DFT results

## amorphous In-Ga-Zn oxide (In:Ga:Zn = 3:2:1), In atom (with a share of the trapped electrons; neighbours O at 2.08, 2.13 and 2.18 Å; nearest metal In at 2.92 Å; 1.67 Å from the defect) at an O vacancy (charge 0; the missing O was bonded to 4 In; nearest metals In at 1.7 Å, In at 2.1 Å, In at 2.1 Å, In at 2.3 Å and Ga at 3.3 Å)
LAK ΔSCF on r2SCAN geometries results
remark: not checked against measurements; a learned potential made the glass
In 3d XPS binding energy shift vs. the mean over In atoms in the defect-free film: -0.35 eV

## additional nickel atom in the amorphous Hf$_2$Si$_2$O$_5$N$_2$ matrix, charge -1, Fermi level at mid-gap, mean over cells' lowest sites
DD-PBE0 on r2SCAN geometries results
remark: not checked against measurements; a learned potential made the glass
E$_{sol}$ vs. isolated Ni atom: -0.83 eV

## extra Tl atom in fluorosilicate glass (SiOF) with 7% F, charge 0, mean over cells' lowest sites
HSE06 on r2SCAN geometries results
remark: not checked against measurements; the glass is a bond-switching model
E$_{sol}$ vs. isolated Tl atom: 0.11 eV

## Ti-for-Sc substitution at the coincidence-type interphase boundary between (111)-oriented Al$_3$Sc and (0001)-oriented Ru, one solute atom per 0.87 nm², matched at 3:13 surface cells, rotated by 16.1°, Ru strained by 2.7% and 2.7%
DFT (r2SCAN) results
remark: not checked against measurements; an idealized interface, with no sites tried inside the Ru
ΔE$_{seg}$ for the lowest-energy segregation site, bulk Al$_3$Sc substitutional reference (negative = attractive): -0.33 eV

## diamond-cubic Ge in Fd$\bar{3}$m, #227, S-Si pair ($\mathrm{S_{Ge}}$–$\mathrm{Si_{Ge}}$), at the measured lattice, charge +1, spin 1/2, about Cs symmetry
PBEsol on HSE06 geometries results
total net spin on germanium atoms: 0.89 electrons
total net spin on sulfur atoms: 0.08 electrons
total net spin on silicon atoms: 0.04 electrons

## amorphous InGaZnO_x (In/Ga/Zn molar ratio 1/4/1), In atom (bonded to 6 O; 3.41 Å from the defect) at an O vacancy holding two H (charge +2; as one H on metal and a hydroxyl; the missing O was bonded to 2 Ga and 1 Zn; nearest metals Ga at 1.9 Å, Ga at 2.2 Å, Zn at 2.6 Å, Ga at 3.0 Å and Ga at 3.6 Å)
DFT (r2SCAN) results
remark: such values missed their lab check, which had only other elements; a learned potential made the glass
C_Q(¹¹⁵In): 202 MHz
η$_Q$: 0.65

## aqueous cleavage of the Si-O bond of Si(OH)2-O in the ring Si(OH)2O(SiH2O)4 (a cluster model of SiO2) by OH⁻ with N(CH3)4⁺, 3 further explicit waters, etchant at 1 mol/L, its parts already together, associative path
PBE0-D3(BJ)/SMD//B3LYP-D4 results
remark: this method missed its lab check
largest free energy barrier at 25 °C measured from the reactants or any preceding minimum: 70.8 kJ mol⁻¹
base-10 logarithm of the per-bond Eyring rate in s⁻¹ at 25 °C and a pre-associated etchant concentration of 1 mol L⁻¹: 0.4

## amorphous In-Ga oxide (In:Ga = 1:5), O atom (bonded to 1 In and 2 Ga; 3.39 Å from the defect) at an O vacancy (charge +2; the missing O was bonded to 2 In and 2 Ga; nearest metals Ga at 1.7 Å, Ga at 2.2 Å, In at 2.5 Å, In at 2.9 Å and Ga at 3.1 Å)
HSE06 on r2SCAN geometries results
remark: such values missed their lab check; a learned potential made the glass; includes a lasting rearrangement of the glass; the sign means little, as η is near 1
¹⁷O QCC (C_Q): 3.44 MHz

## HfB$_2$ in P6/mmm, #191, interstitial Mn atom ($\mathrm{Mn_{i}}$)
DFT (r2SCAN) results
remark: not checked against measurements; may not be converged with the cell's size; it pushes an atom of B off its site
dissolution energy of Mn, referenced to bulk Mn: 8.71 eV

## amorphous In-Ga oxide (In:Ga = 2:1), In atom (bonded to 5 O; 3.20 Å from the defect) at an O vacancy holding one H (charge +1; as H on metal; the missing O was bonded to 1 In and 2 Ga; nearest metals In at 1.6 Å, Ga at 1.9 Å, Ga at 3.2 Å, In at 3.2 Å and Ga at 3.3 Å)
DFT (r2SCAN) results
remark: not checked against measurements; a learned potential made the glass; includes a lasting rearrangement of the glass; without the cell's charged background, about 0.2 eV higher per unit of positive charge; with the core hole its sign may differ
initial-state In 1s core-level shift (CLS) from the mean In binding energy in the defect-free film: -0.35 eV
defect-induced initial-state shift in the In 1s binding energy of the same atom: -0.28 eV

## α-quartz SiO2(0001) with 9.7 geminal silanols per nm², ordered monolayer of the silanetriol C6H3F5O3Si (O-H* + R-Si(OH)3 → O-Si(OH)2R* + H2O, R = pentafluorophenyl), 2.44 molecules per nm², 1 per cell
BEEF-vdW on rev-vdW-DF2 geometries results
remark: this kind of calculation missed its lab check; such changes were mostly too negative; the silanes aren't cross-linked
work function change upon coating (vacuum level shift, no band bending): 0.11 eV

## adlayer of Cp on Mo/Si-terminated tetragonal MoSi2(110), 1.61 nm² cell
RPBE//rev-vdW-DF2 results
remark: not checked against measurements; the surface itself rearranges; a forced packing, past saturation
E$_{form}$ per adsorbate (mean, 5.6 nm⁻², reference states CH$_4$(g), H$_2$(g)): 8.10 eV